Computed values

Ca2ZnHfS5 in Cmc2_1, #36 / r²SCAN / hole mass parallel to the c-axis: 0.35 m0 / m*h,a: 0.97 m0 / hole effective mass along b: 1.4 m0